Computed values

LAK with a full core hole on r2SCAN geometries gives an O atom (neighbours Ga at 1.85 Å (which has 4 O), Zn at 1.97 Å (4 O), In at 2.11 Å (5 O), Zn at 2.46 Å (3 O); 3.19 Å from the defect) at an O vacancy (charge 0; the missing O was bonded to 2 In and 2 Zn; nearest metals Zn at 1.7 Å, Zn at 1.8 Å, In at 2.4 Å, In at 2.7 Å and Zn at 2.7 Å) in non-crystalline In–Ga–Zn oxide with [In]:[Ga]:[Zn] = 5:1:3 (1 eV broadening applied, energy calibrant: measured ZnO peak) (remark: not checked against measurements; a learned potential made the glass) an O K-edge XAS cross section at the maximum of the sole peak of 1.13 Mb. r2SCAN with a full core hole gives an O atom (neighbours Ga at 1.93 Å (which has 4 O), Zn at 2.00 Å (4 O), Zn at 2.00 Å (4 O), In at 2.51 Å (5 O); 2.87 Å from the defect) at an O vacancy (charge +2; the missing O was bonded to 1 In and 2 Zn; nearest metals In at 2.3 Å, Zn at 2.6 Å, Zn at 2.9 Å, Zn at 2.9 Å and Zn at 3.1 Å) in amorphous In-Ga-Zn oxide (In:Ga:Zn = 1:3:6) (1 eV broadening, energy scale calibrated to ZnO's measured peak) (remark: not checked against measurements; a learned potential made the glass) an O K-edge absorption cross section at the 1st of 2 peaks of 1.11 Mb and an O K-edge XANES peak height (absolute cross section, 2nd of 2 peaks) of 0.43 Mb. r2SCAN with a full core hole gives an O atom (neighbours Zn at 1.99 Å (which has 4 O), In at 2.07 Å (5 O), In at 2.09 Å (5 O)) in non-crystalline In–Ga–Zn oxide with [In]:[Ga]:[Zn] = 3:1:1 (no defects, quench #2, broadening = 1 eV, energy calibrated to expt. ZnO peak) (remark: not checked against measurements; a learned potential made the glass) an O K-edge absorption cross section at the 1st of 3 peaks of 0.82 Mb, an O K-edge XANES peak height (absolute cross section, 2nd of 3 peaks) of 0.76 Mb and an absolute height of the 3rd of 3 oxygen K-edge absorption peaks of 0.60 Mb. r2SCAN with half a core hole gives an O atom (neighbours Zn at 1.93 Å (which has 4 O), Zn at 1.94 Å (5 O), Zn at 1.94 Å (4 O), Zn at 2.10 Å (5 O)) in non-crystalline In–Ga–Zn oxide with [In]:[Ga]:[Zn] = 5:1:6 (no defects, quench #1, broadening = 1 eV, energy calibrated to expt. ZnO peak) (remark: not checked against measurements; a learned potential made the glass) an O K-edge absorption cross section at the 1st of 3 peaks of 1.22 Mb, an O K-edge XANES peak height (absolute cross section, 2nd of 3 peaks) of 1.37 Mb and an absolute height of the 3rd of 3 oxygen K-edge absorption peaks of 0.62 Mb. r2SCAN with half a core hole gives the mean spectrum of 8 random O atoms in a-In-Ga-O (cation ratio In:Ga = 1:1) (no defects, quench #2, broadening = 1 eV, energy calibrated to expt. ZnO peak) (remark: not checked against measurements; a learned potential made the glass) an O K-edge absorption cross section at the 1st of 2 peaks of 0.88 Mb and an O K-edge XANES peak height (absolute cross section, 2nd of 2 peaks) of 0.98 Mb. r2SCAN with half a core hole predicts that an O atom (neighbours In at 2.11 Å (which has 6 O), In at 2.12 Å (6 O), In at 2.14 Å (5 O), In at 2.32 Å (6 O); 3.54 Å from the defect) at an O vacancy (charge +2; the missing O was bonded to 3 In; nearest metals In at 1.9 Å, In at 2.2 Å, In at 2.6 Å, In at 3.5 Å and In at 3.7 Å) in non-crystalline In–Ga–Zn oxide with [In]:[Ga]:[Zn] = 10:1:1 (1 eV broadening applied, energy calibrant: measured ZnO peak) (remark: not checked against measurements; a learned potential made the glass; the structure isn't a minimum in HSE06; includes a lasting rearrangement of the glass) has an O K-edge absorption cross section at the 1st of 2 peaks of 1.30 Mb and an O K-edge XANES peak height (absolute cross section, 2nd of 2 peaks) of 1.04 Mb. r2SCAN with half a core hole gives an O atom (neighbours Zn at 1.89 Å (which has 4 O), Zn at 1.94 Å (4 O), Ga at 2.01 Å (5 O), In at 2.34 Å (6 O)) in am-InGaZnO4 (no defects, quench #2, broadening = 1 eV, energy calibrated to expt. ZnO peak) (remark: not checked against measurements; a learned potential made the glass) an O K-edge absorption cross section at the 1st of 3 peaks of 1.25 Mb, an O K-edge XANES peak height (absolute cross section, 2nd of 3 peaks) of 0.90 Mb and an absolute height of the 3rd of 3 oxygen K-edge absorption peaks of 0.62 Mb. LAK with a full core hole on r2SCAN geometries predicts that an O atom (neighbours In at 2.13 Å (which has 5 O), In at 2.24 Å (5 O), In at 2.29 Å (5 O), In at 2.52 Å (6 O); 2.71 Å from the defect) at an O vacancy (charge +2; the missing O was bonded to 3 In; nearest metals In at 2.2 Å, In at 2.4 Å, In at 2.6 Å, In at 3.2 Å and In at 3.6 Å) in am-In2O3 (1 eV broadening applied, energy calibrant: measured ZnO peak) (remark: not checked against measurements; a learned potential made the glass) has an O K-edge absorption cross section at the 1st of 5 peaks of 0.99 Mb, an O K-edge XANES peak height (absolute cross section, 2nd of 5 peaks) of 0.77 Mb, an absolute height of the 3rd of 5 oxygen K-edge absorption peaks of 0.65 Mb, a photoabsorption cross-section σ at O K-edge peak 4 of 5 of 0.38 Mb and a photoabsorption cross-section σ at O K-edge peak 5 of 5 of 0.40 Mb. r2SCAN with half a core hole gives an O atom (neighbours Ga at 1.87 Å (which has 4 O), Ga at 1.98 Å (5 O), Zn at 2.05 Å (5 O)) in non-crystalline In–Ga–Zn oxide with [In]:[Ga]:[Zn] = 2:1:2 (no defects, quench #2, broadening = 1 eV, energy calibrated to expt. ZnO peak) (remark: not checked against measurements; a learned potential made the glass) an O K-edge absorption cross section at the 1st of 2 peaks of 1.62 Mb and an O K-edge XANES peak height (absolute cross section, 2nd of 2 peaks) of 0.67 Mb. LAK with a full core hole on r2SCAN geometries gives an O atom (neighbours In at 2.11 Å (which has 5 O), In at 2.11 Å (6 O), In at 2.22 Å (6 O)) in a-In-Ga-O (cation ratio In:Ga = 3:1) (no defects, quench #4, broadening = 1 eV, energy calibrated to expt. ZnO peak) (remark: not checked against measurements; a learned potential made the glass) an O K-edge absorption cross section at the 1st of 2 peaks of 1.11 Mb and an O K-edge XANES peak height (absolute cross section, 2nd of 2 peaks) of 0.66 Mb. r2SCAN with a full core hole gives an O atom (neighbours Ga at 1.81 Å (which has 4 O), Zn at 1.93 Å (4 O), In at 2.12 Å (6 O)) in non-crystalline In–Ga–Zn oxide with [In]:[Ga]:[Zn] = 2:1:1 (1 eV broadening applied, energies calibrated with the experimental ZnO peak, for defect-free quenched realization 4 after reorganising to a lower-energy structure) (remark: not checked against measurements; a learned potential made the glass) an O K-edge absorption cross section at the 1st of 2 peaks of 1.04 Mb and an O K-edge XANES peak height (absolute cross section, 2nd of 2 peaks) of 0.40 Mb. LAK with a full core hole on r2SCAN geometries gives an O atom (neighbours Ga at 1.80 Å (which has 4 O), In at 2.05 Å (6 O), In at 2.26 Å (5 O)) in amorphous In-Ga-Zn oxide (In:Ga:Zn = 1:2:1) (defect-free, quenched sample 4, 1 eV broadening, energy scale calibrated to ZnO's measured peak) (remark: not checked against measurements; a learned potential made the glass) an O K-edge absorption cross section at the 1st of 2 peaks of 0.88 Mb and an O K-edge XANES peak height (absolute cross section, 2nd of 2 peaks) of 1.00 Mb. r2SCAN with half a core hole gives the mean spectrum of 8 random O atoms in non-crystalline In–Ga–Zn oxide with [In]:[Ga]:[Zn] = 4:1:1 (no defects, quench #1, broadening = 1 eV, energy calibrated to expt. ZnO peak) (remark: not checked against measurements; a learned potential made the glass) an O K-edge absorption cross section at the 1st of 2 peaks of 0.94 Mb and an O K-edge XANES peak height (absolute cross section, 2nd of 2 peaks) of 0.90 Mb. r2SCAN with a full core hole gives an O atom (neighbours Zn at 1.90 Å (which has 4 O), In at 2.10 Å (6 O), In at 2.21 Å (6 O)) in non-crystalline In–Ga–Zn oxide with [In]:[Ga]:[Zn] = 1:1:2 (no defects, quench #1, broadening = 1 eV, energy calibrated to expt. ZnO peak) (remark: not checked against measurements; a learned potential made the glass) an O K-edge absorption cross section at the 1st of 2 peaks of 0.94 Mb and an O K-edge XANES peak height (absolute cross section, 2nd of 2 peaks) of 0.75 Mb. r2SCAN with half a core hole predicts that an O atom (neighbours Zn at 1.87 Å (which has 4 O), Zn at 1.94 Å (5 O), Zn at 2.03 Å (6 O), Ga at 2.04 Å (5 O)) in non-crystalline In–Ga–Zn oxide with [In]:[Ga]:[Zn] = 1:1:4 (no defects, quench #3, broadening = 1 eV, energy calibrated to expt. ZnO peak) (remark: not checked against measurements; a learned potential made the glass) has an O K-edge absorption cross section at the 1st of 4 peaks of 0.96 Mb, an O K-edge XANES peak height (absolute cross section, 2nd of 4 peaks) of 1.14 Mb, an absolute height of the 3rd of 4 oxygen K-edge absorption peaks of 0.80 Mb and a photoabsorption cross-section σ at O K-edge peak 4 of 4 of 0.60 Mb. r2SCAN with a full core hole gives an O atom (neighbours Ga at 1.86 Å (which has 4 O), Ga at 1.89 Å (5 O), Ga at 1.94 Å (5 O)) in amorphous Ga2O3 (defect-free, quenched sample 1, 1 eV broadening, energy scale calibrated to ZnO's measured peak) (remark: not checked against measurements; a learned potential made the glass) an O K-edge absorption cross section at the 1st of 3 peaks of 1.38 Mb, an O K-edge XANES peak height (absolute cross section, 2nd of 3 peaks) of 1.15 Mb and an absolute height of the 3rd of 3 oxygen K-edge absorption peaks of 0.48 Mb.